r2SCAN with semicore states predicts that a Ga atom (bonded to 5 O at 1.86 to 2.04 Å) in amorphous Ga-Zn oxide (Ga:Zn = 5:1) (defect-free, quenched sample 3) (remark: such values missed their lab check; a learned potential made the glass) has a quadrupole coupling C_Q of ⁷¹Ga of 20.1 MHz.
HSE06 on r2SCAN geometries predicts that a Ga atom (bonded to 4 O; to 5 O without the defect; 3.92 Å from the defect) at an O vacancy (charge +2; the missing O was bonded to 1 Ga and 2 Zn; nearest metals Zn at 1.9 Å, Ga at 2.2 Å, Zn at 2.6 Å, Ga at 3.2 Å and Ga at 3.9 Å) in amorphous oxide of Ga and Zn in the atomic ratio 1:2 (remark: such values missed their lab check; a learned potential made the glass; includes a lasting rearrangement of the glass) has a quadrupole coupling C_Q of ⁷¹Ga of 23.6 MHz.
HSE06 on r2SCAN geometries gives a Ga atom (bonded to 4 O; 3.33 Å from the defect) at interstitial H (charge -1; as a hydroxyl; nearest metals Ga at 2.4 Å, Zn at 2.6 Å, In at 2.8 Å, Ga at 3.0 Å and Ga at 3.1 Å) in amorphous In-Ga-Zn oxide (In:Ga:Zn = 2:3:1) (remark: such values missed their lab check; a learned potential made the glass; metals trap two of the electrons, and in HSE06 such forms are almost never as stable as charge +1; includes a lasting rearrangement of the glass) a quadrupole coupling C_Q of ⁷¹Ga of 23.4 MHz.
LAK on r2SCAN geometries predicts that a Ga atom (bonded to 4 O; 3.42 Å from the defect) at an O vacancy with one H 2.1 Å away (charge -1; as H on metal; the missing O was bonded to 1 Ga and 3 Zn; the metals nearest to the vacant site are Ga at 1.7 Å, Zn at 1.8 Å, Zn at 2.0 Å, Zn at 2.6 Å and Zn at 2.7 Å) in non-crystalline InGaZnO4 formed by cooling at 270 kelvin per picosecond (remark: such values missed their lab check; a learned potential made the glass; it may ionize in a larger cell; metals trap two of the electrons, and in HSE06 such forms are almost never as stable as charge +1; includes a lasting rearrangement of the glass) has a quadrupole coupling C_Q of ⁷¹Ga of 20.5 MHz.
r2SCAN predicts that a Ga atom (bonded to 4 O; 3.34 Å from the defect) at an O vacancy (charge 0; the missing O was bonded to 2 Ga and 1 Zn; nearest metals Ga at 1.5 Å, Ga at 1.5 Å, Zn at 2.3 Å, Ga at 2.9 Å and Ga at 3.3 Å) in amorphous Ga-Zn oxide (Ga:Zn = 2:1) (remark: such values missed their lab check; a learned potential made the glass) has a quadrupole coupling C_Q of ⁷¹Ga of -13.6 MHz and a field-gradient asymmetry η of 0.68.
r2SCAN gives a Ga atom (bonded to 4 O; 2.63 Å from the defect) at interstitial H (charge -1; as H on metal; nearest metals Ga at 1.5 Å, Ga at 2.6 Å, Ga at 2.6 Å, Ga at 2.7 Å and Ga at 3.4 Å) in amorphous Ga2O3 (remark: such values missed their lab check; a learned potential made the glass; usually not the lowest form at this charge) a quadrupole coupling C_Q of ⁷¹Ga of -17.3 MHz and a field-gradient asymmetry η of 0.77.
LAK on r2SCAN geometries gives a Ga atom (bonded to 4 O; 3.85 Å from the defect) at an O vacancy (charge +2; the missing O was bonded to 3 Ga; nearest metals Ga at 2.1 Å, Ga at 2.3 Å, Ga at 2.7 Å, Ga at 2.7 Å and Ga at 3.8 Å) in amorphous oxide of In and Ga in the atomic ratio 1:5 (remark: such values missed their lab check; a learned potential made the glass) a quadrupole coupling C_Q of ⁷¹Ga of -21.9 MHz.
HSE06 on r2SCAN geometries predicts that a Ga atom (bonded to 4 O; 3.72 Å from the defect) at interstitial H (charge +1; as a hydroxyl; nearest metals In at 2.3 Å, In at 2.5 Å, In at 2.6 Å, Zn at 2.7 Å and In at 2.8 Å) in amorphous In-Ga-Zn oxide (In:Ga:Zn = 3:2:1) (remark: such values missed their lab check; a learned potential made the glass) has a quadrupole coupling C_Q of ⁷¹Ga of 16.2 MHz.
LAK on r2SCAN geometries gives a Ga atom (neighbours O at 1.82, 1.88, 1.89 and 1.89 Å; nearest metal Ga at 3.02 Å; 2.87 Å from the defect) at interstitial H (charge +1; as a hydroxyl; nearest metals Ga at 2.4 Å, Ga at 2.5 Å, Zn at 2.6 Å, Zn at 2.7 Å and Ga at 2.9 Å) in a-InGaZnO (In:Ga:Zn = 1:3:6) (remark: such values missed their lab check; a learned potential made the glass) a quadrupole coupling C_Q of ⁷¹Ga of 9.8 MHz and a field-gradient asymmetry η of 0.67.
r2SCAN with semicore states predicts that a Ga atom (bonded to 4 O at 1.81 to 1.89 Å) in a-InGaZnO (In:Ga:Zn = 1:3:2) (pristine, quenched model 6) (remark: such values missed their lab check; a learned potential made the glass) has a quadrupole coupling C_Q of ⁷¹Ga of 12.1 MHz.
r2SCAN with semicore states gives a Ga atom (bonded to 4 O at 1.84 to 1.91 Å) in amorphous oxide of In and Ga in the atomic ratio 2:1 (pristine, quenched model 6) (remark: such values missed their lab check; a learned potential made the glass) a quadrupole coupling C_Q of ⁷¹Ga of 25.0 MHz.
r2SCAN with semicore states gives a Ga atom (bonded to 4 O at 1.82 to 1.89 Å) in amorphous oxide of In and Ga in the atomic ratio 3:1 (pristine, quenched model 7) (remark: such values missed their lab check; a learned potential made the glass; the sign means little, as η is near 1) a quadrupole coupling C_Q of ⁷¹Ga of 14.1 MHz.